PBEsol on HSE06 geometries gives a substitutional Mg impurity at the Si site (Mg_Si) in 4H-silicon carbide [P6_3mc] (4H polytype, charge -1, spin 1/2, on the quasi-cubic site of Si, about Cs symmetry, nucleus: Si with 4 C at 1.85 to 1.89 Å, 1.85 Å from the atom with the most spin, mean of 2 alike) (remark: a mean over unlike nuclei or directions) a net spin on the atom (in its Voronoi cell) of 0.007 electrons.

PBEsol on HSE06 geometries gives the C-Au pair (C_Si–Au_Si) in c-silicon (charge 0, spin 1/2, about Cs symmetry, nucleus: Si with 3 Si at 2.35 Å and 1 Au at 2.52 Å, with the most spin) a net spin on the atom (in its Voronoi cell) of 0.212 electrons.

PBEsol on HSE06 geometries gives C on O's site next to P on Si's site in alpha-quartz SiO2 [P3221] (charge 0, spin 1/2, about C1 symmetry, nucleus: Si with 3 O at 1.62 to 1.63 Å and 1 C at 1.77 Å, 1.77 Å from the atom with the most spin) a net spin on the atom (in its Voronoi cell) of 0.024 electrons.

PBEsol on HSE06 geometries gives a substitutional P impurity at the N site (P_N) in beta-silicon nitride [P6_3/m] (charge +1, spin 1/2, on the N site with 3 Si at a mean 1.73 Å, about C3h symmetry, nucleus: Si with 4 N at 1.72 to 1.73 Å, 4.38 Å from the atom with the most spin, mean of 6 alike) (remark: this charge is never the stable one) a net spin on the atom (in its Voronoi cell) of 0.001 electrons.

r2SCAN on HSE06 geometries predicts that a B interstitial defect (B_i) in zinc-blende Si0.5Ge0.5 (an ordered alloy, charge 0, spin 1/2, about Cs symmetry, nucleus: Si with 4 Ge at 2.37 to 2.40 Å, 5.5 Å from the atom with the most spin, mean of 2 alike) (remark: this charge is never the stable one) has a net spin on the atom (in its Voronoi cell) of 0.015 electrons.

DD-PBE0 on HSE06 geometries gives a substitutional Ru impurity at the Hf site (Ru_Hf) in monoclinic hafnia (charge +1, spin 3/2, about C1 symmetry, nucleus: Hf with 7 O at 2.03 to 2.22 Å, 3.18 Å from the atom with the most spin) a net spin on the atom (in its Voronoi cell) of 0.002 electrons.